Calculated properties

[ωB97X-D3(BJ)] gaseous Pd(O2CH)⁺, singlet, cation of: (formato)palladium: Pd–O interatomic distance (central atom to ligand) = 1.980 Å, O-Pd-O bond angle = 65 deg
[PBE0-D3(BJ)] gaseous Pd(dmae)2, dmae: 2-dimethylaminoethoxo: distance from the central Pd to the ligand O atom = 1.988 Å, distance from the central Pd to the ligand N atom = 2.057 Å, intrinsic atomic orbital (IAO) charge of the central Pd atom = 0.73 e, Q_Bader of the central Pd = 0.80 e
[PBE0-D3(BJ)] gaseous Pd(tfac)2, tfac: trifluoroacetylacetonato: distance from the central Pd to the ligand O atom = 1.976 Å, intrinsic atomic orbital (IAO) charge of the central Pd atom = 0.90 e, Q_Bader of the central Pd = 1.02 e
[ωB97X-D3(BJ)] gaseous PdOCl⁻, triplet, anion of: chlorooxopalladium: r(Pd-O) = 1.801 Å, r(Pd-Cl) = 2.311 Å, angle between the Pd–Cl and Pd–O bonds = 180 deg
[ωB97X-D3(BJ)] gaseous Pd(OH)2⁺, quartet, cation of: dihydroxopalladium: Pd–O interatomic distance (central atom to ligand) = 1.885 Å, O-Pd-O bond angle = 175 deg
[PBE0-D3(BJ)] gaseous Pd(dmap)2, dmap: 1-dimethylamino-2-propoxo: distance from the central Pd to the ligand O atom = 1.984 Å, distance from the central Pd to the ligand N atom = 2.054 Å, intrinsic atomic orbital (IAO) charge of the central Pd atom = 0.74 e, Q_Bader of the central Pd = 0.80 e
[ωB97X-D3(BJ)] gaseous Pd(O2CH)2, name: bis(formato)palladium: Pd–O interatomic distance (central atom to ligand) = 2.045 Å, θ_min(O–Pd–O) = 64 deg, maximum O–Pd–O valence angle = 180 deg